First-principles data

compound & space group & system & theory & remark & result \\
\hline
gas-phase proton-transfer reaction ReF$_6$ + N$_2$H$_4$ → Re(NH$_2$NH)F$_5$ + HF & - & - & transition-state theory with Eckart tunneling on ωB97M-V//ωB97X-D3(BJ) & this method missed its lab check on rates; strong spin-orbit coupling is left out & log10 of the rate constant in cm³ molecule⁻¹ s⁻¹ (100 °C, high-pressure limit) -17.3; log10 of the rate constant in cm³ molecule⁻¹ s⁻¹ (200 °C, high-pressure limit) -16.9; log10 of the rate constant in cm³ molecule⁻¹ s⁻¹ (300 °C, high-pressure limit) -16.6; log10 of the rate constant in cm³ molecule⁻¹ s⁻¹ (400 °C, high-pressure limit) -16.3 \\
hexagonal niobium diboride (NbB$_2$) & P6/mmm & Sb$_{i}$ defect & RPBE on r2SCAN geometries & not checked against measurements; it pushes an atom of B off its site & solution energy (against bulk Sb) 13.41 eV \\
splitting of surface-bound Si$_3$H$_8$ into adsorbed SiH$_3$SiH$_2$SiH$_2$ and one hydrogen adatom on the silicon-terminated (111) face of NiSi$_2$ precovered with 15.6 nickel atoms per square nanometer & - & simulation cell of 1.15 nm² in the surface plane & r2SCAN+rVV10//rev-vdW-DF2 & the same calculation in rev-vdW-DF2 missed its lab check on clean surfaces' barriers; it binds differently on the clean surface & energy of the transition state less that on the clean surface, both relative to the gas -3.84 eV \\
TiO(CH3CH(CH3)O) adsorbed on N/Ti-terminated TiN(100) & - & - & rev-vdW-DF2 & this method missed its lab check & formation energy (against Ti(s), CH4(g), H2O(g) and H2(g)) -1.28 eV \\
Si(100)-2×1 with the dangling bond of every dimer atom saturated by one H & - & etch step (*Si)2(*SiH)SiH → the surface without it + SiH2(g) (SiH2 leaving, with its neighbour's H), periodic slab with a lateral area of 1.18 nm² & RPBE//r2SCAN+rVV10 & r2SCAN+rVV10 missed its lab check on barriers; for the first to leave a perfect terrace; the products lie above the transition state; the saddle covers only part of the step & activation barrier 2.59 eV; overall barrier (largest rise from any state to a later one, desorption included) 5.69 eV \\
hexagonal La2O3 & P-3m1 & Sr on La's site next to interstitial H, charge -1, spin 1/2, about Cs symmetry, nucleus: Sr with 7 O at 2.44 to 2.87 Å and 1 H at 2.71 Å, part of the defect, 2.71 Å from the atom with the most spin & HSE06 & this charge is never the stable one & quadrupole coupling eQVzz/h of ⁸⁷Sr 51.1 MHz; field-gradient asymmetry η 0.06; net spin on the atom (in its Voronoi cell) -0.002 electrons; net s spin on the atom (in its PAW sphere) -0.002 electrons; net d spin on the atom (in its PAW sphere) -0.002 electrons; net f spin on the atom (in its PAW sphere) 0.001 electrons \\
Si2H6 adsorbed on α-cristobalite SiO2(101) with 4.9 F per nm² & - & coverage 0.61 per nm², intact & ωB97M-V//r2SCAN+rVV10 & not checked against measurements & adsorption energy (negative if bound) -0.34 eV \\
gallium arsenide (GaAs) & - & Ti$_{i}$ defect, charge +2, spin 1, about C3v symmetry, nucleus: Ga with 4 As at 2.44 to 2.49 Å, 4.7 Å from the atom with the most spin, mean of 6 alike & PBEsol on HSE06 geometries & - & net spin on the atom (in its Voronoi cell) 0.006 electrons \\
pristine m-ZrO$_2$($\bar{1}$11) & - & ordered monolayer of the alcohol C8H18O (R-OH → RO* + H*, R = octyl, H* on a surface anion), 1-molecule cell, 2.25 molecules/nm² & BEEF-vdW on rev-vdW-DF2 geometries & not checked against measurements & reaction energy per molecule (from the uncoated surface and the gas, negative if favourable) -1.35 eV \\
amorphous In-Ga-Zn-O (In:Ga:Zn = 1:3:6) & - & Zn atom (bonded to 4 O; 3.30 Å from the defect) at an O vacancy (charge +2; the missing O was bonded to 1 Ga and 3 Zn; nearest metals Zn at 1.7 Å, Ga at 2.3 Å, Ga at 2.6 Å, Zn at 2.8 Å and Zn at 2.8 Å) & r²SCAN & such values missed their lab check; a learned potential made the glass; includes a lasting rearrangement of the glass & quadrupole coupling C_Q of ⁶⁷Zn -20.6 MHz; field-gradient asymmetry η 0.56 \\
SnS-type monolayer SnGeSe$_2$ with Ge and Se in the upper half and Sn and Se in the lower half & - & relaxed from a polar initial structure & LDA & not checked against measurements & valence band maximum relative to the vacuum above -4.689 eV; conduction band minimum relative to the vacuum above -3.923 eV \\
Ce-doped polar orthorhombic ZrO$_2$ (Pca2₁) with Ce on 12.5% of cation sites & - & Zr$_{28}$Ce$_4$O$_{64}$ SQS supercell, one configuration, matched to the polar phase's (001) plane at +2% biaxial strain, own lowest-energy orientation & r²SCAN & not checked against measurements & energy relative to the polar Pca21 film -12.0 meV per formula unit \\
amorphous In-Ga-O with In:Ga = 1:2 & - & O atom (bonded to 2 In and 1 Ga; 2.88 Å from the defect) at an O vacancy holding one H (charge +1; as H on metal; the missing O was bonded to 2 In and 2 Ga; nearest metals Ga at 1.9 Å, In at 2.1 Å, In at 2.3 Å, Ga at 2.5 Å and Ga at 3.7 Å) & LAK on r2SCAN geometries & such values missed their lab check; a learned potential made the glass; the structure isn't a minimum in HSE06 & quadrupole coupling C_Q of ¹⁷O 5.22 MHz \\
zincblende silicon carbide & - & Co$_{i}$ defect, charge state -1 & HSE06 (partly with r2SCAN force constants) + T-matrix & not checked against measurements; the defect's scattering is probably a little low; a charged defect's resonance can depend on the cell's size & lowest resonant phonon-scattering frequency (sharp or broad, from the scattering phase shifts) 5.7 THz \\
Mo(110)/w-Al$_{0.67}$Sc$_{0.33}$N(0001)/Mo(110) capacitor in short circuit & - & 8 cation planes thick, ordered alloy with zigzag chains of the rarer cation, bcc Mo strained to fit the film, abrupt single-domain model, with Pt in place of the metal of the electrode's first plane at its top interface, polarized away from the top interface & RPBE on r2SCAN+rVV10 geometries & not checked against measurements; an electrode reconstructed & out-of-plane electric field in the film (negative if it opposes the polarization) -2.8 MV/cm \\
amorphous In-Zn-O with In:Zn = 1:2 & - & Zn atom (bonded to 3 O; to 4 O without the defect; 2.07 Å from the defect) at an O vacancy (charge +2; the missing O was bonded to 3 Zn; nearest metals Zn at 2.1 Å, Zn at 2.2 Å, Zn at 2.8 Å, Zn at 2.8 Å and Zn at 3.2 Å) & LAK on r2SCAN geometries & such values missed their lab check; a learned potential made the glass & quadrupole coupling C_Q of ⁶⁷Zn 53.0 MHz \\
beryllium- and silicon-codoped wurtzite AlN, with 4.17% and 4.17% of cation sites occupied, respectively & - & zero stress, single Al$_{44}$Be$_2$Si$_2$N$_{48}$ SQS, homogeneous polarization switching via the nonpolar h-BN-like phase & r²SCAN & the same calculation in r2SCAN+rVV10 missed its lab check; real films switch at far lower fields & intrinsic coercive field from the path's steepest slope (forward) 32.8 MV/cm; intrinsic coercive field from the path's steepest slope (backward) 33.1 MV/cm \\
a-InGaZnO$_4$ model prepared by cooling at 3 K/ps & - & O atom (bonded to 2 In, 1 Ga and 1 Zn; to 1 In, 1 Ga and 1 Zn without the defect; 2.65 Å from the defect) at an O vacancy with one H 3.7 Å away (charge -1; as H on metal; the missing O was bonded to 1 In, 1 Ga and 2 Zn; the metals nearest to the vacant site are Ga at 1.2 Å, Ga at 1.7 Å, Ga at 2.8 Å, Zn at 3.0 Å and In at 3.3 Å) & HSE06 on r2SCAN geometries & such values missed their lab check; a learned potential made the glass; it may ionize in a larger cell; metals trap two of the electrons, and in HSE06 such forms are almost never as stable as charge +1 & quadrupole coupling C_Q of ¹⁷O -3.08 MHz \\
clean (110) surface of tungsten & - & C atom (in C5H5; bonded to H and 2 C, and to W of the surface; C-C 1.47 to 1.48 Å, C-surface W 2.36 Å; one of 2 alike) of the adsorbed product of the step CoCp2 → Co(C5H5)* + C5H5*, 0.88 nm⁻² coverage & PBEsol ΔSCF on r2SCAN+rVV10 geometries & not checked against measurements; the product may have lower forms & core-level C 1s binding-energy shift (relative to C bonded to 4 H in gaseous CH4, after adding the adsorbate-free surface's work function) -1.57 eV \\
HCHO(ads) → CH$_2$(ads) + O(ads) on ε-TaN(10$\bar{1}$1) (N termination) & - & - & harmonic transition-state theory on optB88-vdW//rev-vdW-DF2 & the same calculation in rev-vdW-DF2 missed its lab check on barriers & log10 of the forward rate constant in s⁻¹ (200 °C) 5.8; log10 of the forward rate constant in s⁻¹ (300 °C) 7.1; log10 of the forward rate constant in s⁻¹ (400 °C) 8.0; log10 of the backward rate constant in s⁻¹ (300 °C, per site at unit coverages) -6.7; log10 of the reaction probability per collision from the gas (300 °C) 0.0 \\
amorphous Pd$_{80}$Si$_{20}$ with one added Nb atom & - & largest-void insertion with ionic relaxation, mean of the per-site values & r²SCAN & not checked against measurements; a learned potential made the glass & solution energy (against bulk Nb) 0.08 eV \\
SiHI$_2$ on Ni-terminated δ-Ni$_2$Si(100) (b < a < c setting) with 2.9 PF$_3$ nm⁻² preadsorbed & - & simulation cell of 1.05 nm² in the surface plane & r2SCAN+rVV10//rev-vdW-DF2 & the same calculation in rev-vdW-DF2 missed its lab check on clean surfaces; the layer rearranges into a higher form than its reference, and a lower one may exist; an adsorbed state may be short-lived & change in adsorption energy from the clean surface (positive if weaker) 0.63 eV \\
non-crystalline TeO$_2$ & - & reaction Te-O + H2O → Te-OH + H-O of one molecule with one Te-O bond, local geometry of one site selected for a low transition state: Te–O 2.13 Å, Te–O–Te 112°, 4 O nearest neighbours at the attacked Te, 2 Te at the leaving O & r2SCAN+rVV10 & a learned potential made the glass; other bonds change too & zero-point correction to the energy of the molecule beside the bond before it reacts (relative to the free gas and the empty glass) 0.09 eV \\
reaction Ir(EtCp)(chd)* → Ir(cyclo[C(CH2CH2)CHCHCHCH])(chd)* + H* on Ir(100) & - & chd: 1,3-cyclohexadiene & rev-vdW-DF2 & this method puts whole depositions too far uphill; an adsorbed state has a lower form, perhaps behind a barrier; an adsorbate's ring lies on the surface, and has nearly left its metal & reaction energy (each species adsorbed separately) -4.17 eV \\
reactant complex of the gas-phase oxidative addition Rh(EtCp)(CO) + HF → RhH(EtCp)F(CO) & - & S = 0 & PW6B95-D3(BJ)//ωB97X-D3(BJ) & not checked against measurements & enthalpy at 298 K relative to the separated reactants -28.2 kJ/mol \\
Co(CH2CHCH2)(CO)3 adsorbed on Si-terminated CoSi2(111) precovered with 6.1 Co per nm² & - & 1.49 nm² cell & r2SCAN+rVV10//rev-vdW-DF2 & the same calculation in rev-vdW-DF2 missed its lab check on clean surfaces; a bond is so stretched that an adsorbate may be little more than its pieces; may include the slab's own magnetism; it binds differently on the clean surface & change in adsorption energy from the clean surface (positive if weaker) -2.37 eV \\
beta-silicon nitride & - & Al$_{Si}$–C$_{Si}$ complex, M$_{tot}$ = 1 μ_B at q = 0, M$_{tot}$ = 0 μ_B at q = -1, metastable state at q = -1 & HSE06 + one-dimensional multiphonon theory & other routes probably dominate; such values missed their lab check badly, and real capture can be far faster & direct multiphonon capture cross-section at 300 K (hole capture at charge -1) 5.5e-15 cm²; direct multiphonon capture cross-section at 150 K (hole capture at charge -1) 8.9e-15 cm²; direct multiphonon capture cross-section at 450 K (hole capture at charge -1) 5.2e-15 cm²; direct multiphonon capture coefficient at 300 K (hole capture at charge -1) 6.4e-08 cm³/s; activation energy of the capture cross-section near 300 K (hole capture at charge -1) -0.01 eV \\
trigonal yttrium oxyfluoride & - & As$_{O}$ defect, at the chemical-potential limit giving the lowest formation energy, Δμ(As) = 0 eV, Δμ(O) = -4.19 eV (elemental references) & r2SCAN with HSE06 band edges & not checked against measurements & formation energy with Fermi level at valence band top (charge +3) -3.81 eV; formation energy with Fermi level at valence band top (charge +2) -0.40 eV; formation energy with Fermi level at valence band top (charge +1) 2.19 eV; formation energy with Fermi level at valence band top (charge 0) 5.36 eV; formation energy with Fermi level at valence band top (charge -1) 8.74 eV; formation energy with Fermi level in mid gap 5.36 eV \\
amorphous In-Ga-Zn-O (In:Ga:Zn = 2:1:3) & - & O atom (bonded to 1 In, 1 Ga and 2 Zn; to 1 In and 2 Zn without the defect; 3.51 Å from the defect) at an O vacancy holding two H (charge +2; as one H on metal and a hydroxyl; the missing O was bonded to 1 Ga and 3 Zn; nearest metals Zn at 1.9 Å, Zn at 2.0 Å, Zn at 2.3 Å, Ga at 3.1 Å and Zn at 3.4 Å) & r²SCAN & such values missed their lab check; a learned potential made the glass & quadrupole coupling C_Q of ¹⁷O -2.08 MHz; field-gradient asymmetry η 0.63 \\
gaseous TaCl5(thf) & - & name: pentachloro(tetrahydrofuran)tantalum & binary-encounter-Bethe (BEB) theory on G0W0 levels//ωB97X-D3(BJ) & not checked against measurements & peak total electron-impact ionization cross section 34.2 Å²; electron energy at the peak of the ionization cross section 71 eV \\
orthorhombic iridium monosilicide (IrSi) & Pnma & Sn diffusion via vacancies, at a Si lattice site with a paired Si vacancy, cell axes ordered b < a < c & r²SCAN & not checked against measurements; an upper bound; activation energies built on it missed their lab check & migration barrier (along [010]) 1.49 eV; upper bound on the migration barrier (in all three dimensions) 2.85 eV; top of the highest hop in which the guest moves (above the lowest guest-vacancy pair) 1.02 eV \\
GaN(10$\bar{1}$0) passivated with one NH$_2$ group per top-layer Ga and one H atom per top-layer N & - & reaction N-GaMe2* + NH3 + NH3 → N-GaMe(NH2)* + CH4 + NH3 (co-reactant's ligand exchange; following N-H* + GaMe3 → N-GaMe2* + CH4; the grafted Ga is bonded to one N and one NH2 of the surface), periodic cell with a 0.99 nm² cross section & transition-state theory on HSE06-D3(BJ)//r2SCAN+rVV10 & r2SCAN+rVV10 missed its lab check on barriers; a higher saddle may lie on the way; a lower path may exist & log10 of the rate constant of crossing the barrier in s⁻¹ (from the adsorbed state, 100 °C) -21.2; log10 of the rate constant of crossing the barrier in s⁻¹ (from the adsorbed state, 200 °C) -14.3; log10 of the rate constant of crossing the barrier in s⁻¹ (from the adsorbed state, 300 °C) -9.9; log10 of the rate constant of crossing the barrier in s⁻¹ (from the adsorbed state, 400 °C) -6.8 \\